DFT results

When an O atom (bonded to Mo) of intact adsorbed MoO2Cl2 on hydroxylated m-HfO2(-111) with terminal and bridging OH coverages of 2.3 and 2.3 nm⁻² (coverage 0.76 × 10¹⁴ cm⁻²) is calculated with r2SCAN on r2SCAN+rVV10 geometries, the atoms-in-molecules (AIM) charge on O in the ground state is -0.72 e, the final-state Bader charge of O, including the core-hole charge is -0.49 e and the Bader electrons gained by the adsorbate upon core-hole creation (overestimates the charge transfer) is 0.34.
We ran rev-vdW-DF2//r2SCAN+rVV10 on the reaction [C2H3O2]* + Hf(NMe2)4 → NMe2* + [C2H3O2]Hf(NMe2)3* (Hf(NMe2)4 = tetrakis(dimethylamido)hafnium) at a full inhibitor layer of acetic acid (bound by AcOH → C2H3O2* + ½ H2; 7.4 per nm²), less one molecule per cell, on W (110), bare (simulation cell cross-section 1.48 nm²) (remark: not checked against measurements; from a constrained structure, not a true saddle) and found that its apparent activation energy relative to the separated reactants is 4.98 eV and its energy barrier with respect to the adsorbed state is 5.42 eV.
When Si3H8* → SiH3SiH2* + SiH3* on Si-terminated RhSi(011) (MnP-type, b < a < c) is calculated with harmonic transition-state theory on RPBE//rev-vdW-DF2 (remark: an adsorbate has partly split; it probably has a faster way to split; only an estimate, as no saddle converged), the log10 of the reverse rate constant in s⁻¹ at 300 °C, per site at unit coverages is -6.4.
When a Ga atom (bonded to 4 O; 2.69 Å from the defect) at interstitial H (charge +1; as a hydroxyl; nearest metals In at 2.6 Å, In at 2.6 Å, Ga at 2.7 Å, In at 3.1 Å and Zn at 3.2 Å) in amorphous In-Ga-Zn oxide (In:Ga:Zn = 10:1:1) is calculated with r2SCAN (remark: not checked against measurements; a learned potential made the glass; without the cell's charged background, about 0.2 eV higher per unit of positive charge; with the core hole its sign may differ), the Ga 1s binding energy shift without final-state effects, relative to the Ga average in the defect-free film is -0.04 eV and the initial-state Ga 1s core-level binding energy shift relative to the same atom in the defect-free structure is 0.11 eV.
We ran r2SCAN+rVV10 on the reaction [C4H8S]H* + RuO4 → [C4H8S]ORuO2(OH)* at a full inhibitor layer of butanethiol (bound by BuSH → C4H9S* + ½ H2; 6.1 per nm²) on Cu (111), bare (simulation cell cross-section 1.48 nm²) (remark: an unconfirmed saddle) and found that its Bader charge on the reacting C atom in the transition state is -0.08 e and its Bader charge on the reacting H atom in the transition state is 0.45 e.
When the gas-phase dissociation SiMe2(SiH3)⁻ → SiMe2⁻ + SiH3 is calculated with ωB97M-V//ωB97X-D3(BJ) (remark: not checked against measurements), the D(0 K) is 3.26 eV.
We ran r2SCAN+rVV10 on a Pca2_1 ZrO2 (011) slab in vacuum (8 cation layers) (c as the polar axis, 2 O removed from each side per 38 Å² cell, 2 F added for every O removed) (remark: not checked against measurements) and found that its polymorph energy of the bulk from which the slab was cut, measured from the monoclinic (P21/c) bulk is 34.8 meV per cation.
When ZrSi2 in Cmcm (stoichiometric crystal) is calculated with RPBE + transition-state theory with r2SCAN vibrations (remark: the same calculation in r2SCAN missed its lab check on diffusion in compounds; a lower path may exist), the activation energy for net-transport (non-tracer) diffusion of whole formula units along the b axis at 300 °C is 6.28 eV, the log10 Db of whole formula units (Db in cm²/s, net transport along b, not tracer) at 100 °C is -82.9, the log10 Db of whole formula units (Db in cm²/s, net transport along b, not tracer) at 300 °C is -53.3 and the log10 Db of whole formula units (Db in cm²/s, net transport along b, not tracer) at 400 °C is -45.1.
We ran LC-ωPBE-D3(BJ)/SMD//B3LYP-D4 with no outer waters on [Ga(H2O)6]3+ + C2H8N2 = [Ga(C2H8N2)(H2O)4]3+ + 2 H2O (aqueous) (ligand, in any protonation state: ethylenediamine) (remark: the same calculation in ωB97M-V/SMD missed its lab check; the method's mean absolute error on like measurements is 8.8 log units) and found that its common logarithm of the equilibrium binding constant at 25 °C is 20.5.
When a Zn atom (with a share of the trapped electrons; neighbours O at 2.01, 2.01 and 2.06 Å; nearest metal Ga at 2.51 Å; 1.76 Å from the defect) at an O vacancy (charge 0; the missing O was bonded to 1 In, 2 Ga and 1 Zn; nearest metals Ga at 1.7 Å, Zn at 1.8 Å, In at 2.4 Å, Ga at 2.5 Å and Ga at 3.4 Å) in amorphous InGaZnO4 with a low mass density of 5.53 g cm⁻³ is calculated with LAK on r2SCAN geometries (remark: such values missed their lab check; a learned potential made the glass), the QCC C_Q for Zn-67 is 13.5 MHz and the quadrupolar asymmetry parameter ηQ is 0.81.
We ran HSE06 on r2SCAN+rVV10 geometries on lanthanum- and scandium-doped Pca2_1 HfO2 with the two dopants on 6.25% and 6.25% of the cation sites respectively and 3.12% of the O sites vacant for charge compensation (all stresses relaxed to zero, one SQS model Hf28La2Sc2O62, homogeneous (not domain-wall) switching with polar and spacer layers swapped) (remark: not checked against measurements) and found that its ΔEsw (switching barrier) is 55.5 meV per formula unit.
When the reaction Si-N + CH3OH → Si-OCH3 + H-N of one molecule with one Si-N bond in amorphous SiN:H containing 20 at.% hydrogen (modeled as Si44N62H26) (lowest value found among bonds of this type) is calculated with r2SCAN+rVV10 (remark: this method missed its lab check on reaction energies; the glass is a bond-switching model; includes a lasting rearrangement of the glass), the product-state energy with the free molecule plus empty glass as the zero of energy (negative = more stable) is -1.31 eV.